Computed values

SiGe (F-43m) with B replacing 3.7% of the Si atoms (8.7×10²⁰ cm⁻³), ordered alloy phase, periodic dopants in the neutral charge state, undoped r2SCAN lattice vectors, spin-orbit effects omitted
functional: HSE06 on r2SCAN geometries
remark: this method missed its lab check
rigid-band optical mass of the undoped host at the same hole density: 0.329 m₀
unscreened plasmon energy of the undoped host at matched hole density in the rigid-band approximation (RBA): 1.91 eV

Hf(NEt2)4 adsorbed on bare TiN(100), intact molecule, surface coverage 0.56 nm^-2
functional: rev-vdW-DF2
shortest bond from adsorbate Hf to surface N: 2.66 Å